Simulation summary

H–Si(NH)–Si–NH$_{2}$ dimer under a strain of +1%
functional: r2SCAN ΔSCF with a full core hole
right-atom Si 2p core level shift: 0.51 eV

F–Si(CH$_{2}$)–CH$_{2}$–Si–Cl dimer under +1.5% strain
functional: VASP (PBE, initial state)
right-atom Si 2p core level shift: 0.59 eV

H$_{3}$CO-Si(O)(O)-Si-F dimer configuration
functional: Quantum ESPRESSO (PBE, equivalent core)
right-atom Si 2p core level shift: 1.21 eV

silicon dimer capped by H$_{3}$CO (left) and F (right)
functional: r2SCAN ΔSCF with a full core hole
right-atom Si 2p core level shift: 0.92 eV

Br–Si–NH–Si–H dimers at +0.5% strain
functional: Quantum ESPRESSO (PBE, equivalent core)
right-atom Si 2p core level shift: 0.72 eV

dimerized F–Si(O)–Si–SH surface
functional: VASP (PBE, half hole)
right-atom Si 2p core level shift: 0.37 eV

HS–Si(O)–Si–F dimers at +2% strain
functional: r2SCAN ΔSCF with a full core hole
right-atom Si 2p core level shift: 1.04 eV

surface with Cl–Si(O)–Si–Br dimers under +1% strain
functional: VASP (PBE, initial state)
right-atom Si 2p core level shift: 0.44 eV